Calculated properties

1. (110) BaSrO2 surface in P4/mmm, t_film = 10.9 Å: PBE CBM depth below vacuum 1.11 eV